1. C$_{10}$H$_{8}$Br$_{2}$HgN$_{2}$S$_{2}$ (space group C2/c, No. 15): r2SCAN+rVV10 average electron effective mass 4.10 m0
2. Cs$_{2}$Ca$_{3}$Cl$_{8}$ (space group C2/m, No. 12): r2SCAN+rVV10 b-axis hole mass m$_{h}$,b 3.7 m0, hole effective mass at 6° from the c axis 15 m0, m* of holes at 6° from the normal to (100) 38 m0
3. Ni2PdNpO8 (space group Cmmm): r2SCAN+U bare plasma frequency ω$_{pl}$ 1.32 eV, RMS Fermi velocity 2.14 ×10⁵ m/s, ρ$_{0λ}$ product 66.8 ×10⁻¹⁶ Ω m², plasma frequency along the direction where it is lowest 1.01 eV, largest intraband plasma frequency 1.52 eV, figure of merit ρλ along the optimal transport axis 48.6 ×10⁻¹⁶ Ω m²
4. CsPbF$_{5}$ (space group Imma, No. 74): r2SCAN meta-GGA atomic volume 22 Å3/atom